DFT results

Fe3Co3Pt2 (space group Pmm2); MACE-MPA-0 (machine-learned potential); volume 13.0 Å^3/atom
rhombohedral RbCd₄P₂Bi (space group R-3m, No. 166); r2SCAN; volume 28.2 Å^3/atom
orthorhombic TiFe₃PtNi intermetallic (space group Amm2, No. 38); PBEsol (remark: doubtful); volume 12.2 Å^3/atom
tetragonal Rb₂HfClBr₅ (space group I4mm, No. 107); rev-vdW-DF2; volume 32.6 Å^3/atom